DFT results

1. ZrRh (Pnma), single iron impurity atom: r2SCAN meta-GGA (remark: it replaces Rh; with a chemical potential of -1.72 eV for the replaced atom) heat of solution with respect to the pure elemental solute 0.42 eV
2. BaMg2Ge2 (I4/mmm), single calcium impurity atom: r2SCAN meta-GGA (remark: it replaces Ba; with a chemical potential of -1.46 eV for the replaced atom) heat of solution with respect to the pure elemental solute -0.86 eV
3. La3HfBi5 (P63/mcm), single indium impurity atom: r²SCAN+rVV10 (remark: it replaces Bi; with a chemical potential of -0.48 eV for the replaced atom) heat of solution with respect to the pure elemental solute 0.39 eV
4. pentatitanium trisilicide (P63/mcm), single hafnium impurity atom: r2SCAN meta-GGA (remark: it replaces Ti; with a chemical potential of -0.71 eV for the replaced atom) heat of solution with respect to the pure elemental solute -0.81 eV
5. TiNiSi-type MnCoGe, single tungsten impurity atom: r2SCAN meta-GGA (remark: it replaces Mn; with a chemical potential of -0.31 eV for the replaced atom) heat of solution with respect to the pure elemental solute 0.71 eV
6. NaCl-type erbium monophosphide, dilute F substituting for P: r2SCAN meta-GGA (remark: with a chemical potential of -3.74 eV for the replaced atom) heat of solution with respect to the pure elemental solute -6.04 eV
7. Pd3B (Pnma), dilute Ti substituting for Pd: r2SCAN meta-GGA (remark: with a chemical potential of -0.23 eV for the replaced atom) heat of solution with respect to the pure elemental solute -1.31 eV
8. CaAg2Ge2 (I4/mmm), single antimony impurity atom: r2SCAN meta-GGA (remark: it replaces Ge; with a chemical potential of -0.09 eV for the replaced atom) heat of solution with respect to the pure elemental solute -0.28 eV
9. YNi12B6 (R-3m), single cobalt impurity atom: r2SCAN meta-GGA (remark: it replaces Ni; with a chemical potential of -0.29 eV for the replaced atom) heat of solution with respect to the pure elemental solute -0.06 eV
10. η-Ti4Ni2O, single bismuth impurity atom: r2SCAN meta-GGA (remark: it replaces Ni; with a chemical potential of -0.94 eV for the replaced atom) heat of solution with respect to the pure elemental solute 0.88 eV
11. Ti8AlC4 (I4/m), single indium impurity atom: r2SCAN meta-GGA (remark: it replaces Al; with a chemical potential of -0.95 eV for the replaced atom) heat of solution with respect to the pure elemental solute -1.19 eV
12. WFeB (Pnma), single chromium impurity atom: r2SCAN meta-GGA (remark: it replaces Fe; with a chemical potential of 0.0 eV for the replaced atom) heat of solution with respect to the pure elemental solute 0.14 eV
13. D022 titanium trialuminide, single tin impurity atom: r2SCAN meta-GGA (remark: it replaces Al; with a chemical potential of -0.31 eV for the replaced atom) heat of solution with respect to the pure elemental solute 0.19 eV
14. ZrCuSiP (P4/nmm), single gallium impurity atom: r2SCAN meta-GGA (remark: it replaces Si; with a chemical potential of 0.0 eV for the replaced atom) heat of solution with respect to the pure elemental solute 0.20 eV
15. MnCu3 (Pm-3m), dilute Fe solute: r2SCAN meta-GGA (remark: it replaces Cu; with a chemical potential of 0.0 eV for the replaced atom) heat of solution with respect to the pure elemental solute 0.37 eV
16. B2 rhodium aluminide (Pm-3m), single indium impurity atom: r2SCAN meta-GGA (remark: it replaces Al; with a chemical potential of -2.33 eV for the replaced atom) heat of solution with respect to the pure elemental solute -0.41 eV